First-principles data

We ran r2SCAN on CaTi(BO3)2 (space group R-3) and found that its volume is 10.4 Å³ per atom.

We ran r2SCAN+rVV10 on Sb₂S₃(010) (space group P2₁/c) and found that its surface energy is 0.19 J/m².

When CdAsP(121) (space group I2₁2₁2₁) is calculated with r2SCAN, the surface energy is 0.59 J/m².

We ran HSE06, on the structure from r2SCAN on orthorhombic GdCrO₃ and found that its electronic permittivity in HSE06 is 4.76.

When the (10-12) surface of Mn10Ge3Si3 (space group P-62m) is calculated with r2SCAN, the work function is 4.35 eV.

We ran r2SCAN, from the Fermi surface on HfZr₃O (space group P1̄) and found that its mean plasma frequency is 2.27 eV.

We ran r2SCAN+U on La4MgMo2O12 (space group C2/m) and found that its formation energy is -3.06 eV per atom.

When Mg₃Pt₁₂Sb (space group P4/mmm) is calculated with r2SCAN, the density is 16.98 g/cm³, the energy above competing phases is 20 meV/atom, the cohesive energy is 5.27 eV/atom and the states at Fermi level is 0.74 per eV per atom.